{"compound": "AlGaInSb3", "space_group": "P3m1", "method": "revTPSS", "remark": "doubtful: it includes the strain energy of another functional's geometry", "formation energy [eV/atom]": -0.05}
{"compound": "GaAl2P2As", "space_group": "Imm2", "system": "(010) surface, 17.6 Å slab", "method": "PBEsol+D3(BJ)", "ionization potential [eV]": 5.33}
{"compound": "LaNiBP", "space_group": "P4/nmm", "system": "(100) surface, 12.1 Å film", "method": "optB86b-vdW", "remark": "doubtful: it includes the strain energy of another functional's geometry", "surface energy [J/m2]": 1.34}
{"compound": "Ti3HfSi3Ge", "space_group": "Pm", "method": "r²SCAN", "density of states within about 0.4 eV of the Fermi level [states/eV per atom]": 0.358}
{"compound": "Al2O3", "space_group": "R3m", "system": "(11-20) surface, 6.0 Å film", "method": "MACE-MPA-0 (machine-learned potential)", "surface energy [J/m2]": 1.03, "lab value": "Al2O3 (phase not stated): mean surface energy = 0.905 J/m² (face)"}
{"compound": "ordered Mg0.5Hg0.5S", "space_group": "R3m", "method": "PET-OMat-S (machine-learned potential)", "lowest optical phonon at the zone centre (negative if imaginary) [cm⁻¹]": 45.98}
{"compound": "Al6CuRu5", "space_group": "Cmmm", "system": "neutral vacant aluminum site (Va_Al) (next to 6 Al and 8 Ru), pure-element reservoirs, 24-atom supercell", "method": "GGA-PBEsol", "formation energy [eV]": 4.66}
{"compound": "V2Sn2S6TeSe", "space_group": "P3m1", "method": "HSE03", "computed band gap [eV]": 0.00}
{"compound": "Se", "space_group": "Pm-3m", "method": "GGA-PBEsol", "density of states within about 0.4 eV of the Fermi level [states/eV per atom]": 0.494}
{"compound": "rock-salt CaTe", "space_group": "Fm-3m", "system": "(001) surface, 9.4 Å film", "method": "WC", "ionization potential [eV]": 4.53}
{"compound": "ordered W0.8Mo0.2", "space_group": "R-3m", "system": "(0001) surface, 18.2 Å slab", "method": "GGA-PBE", "work function [eV]": 4.12}
{"compound": "InBN2", "space_group": "P-4m2", "system": "indium-site lead (Pb_In), 1/8 substitution", "method": "BLYP", "largest spin moment on one atom [μB]": 0.156}
{"compound": "ordered Zn0.5Cd0.5Te", "space_group": "I-42d", "system": "(110) surface, 4.5 Å slab", "method": "GGA-PBEsol", "computed band gap [eV]": 2.15}
{"compound": "BiSb3Te6", "system": "atomically thin sheet", "method": "GGA-PBEsol", "ionization potential [eV]": 5.07}
{"compound": "Zr2HfN3", "space_group": "P-3m1", "system": "(10-10) surface, 5.6 Å slab", "method": "GGA-PBEsol", "surface energy [J/m2]": 2.85}
{"compound": "ordered Sn0.125Ge0.25Si0.625", "space_group": "Pm", "method": "GGA-PBE", "computed band gap [eV]": 0.27}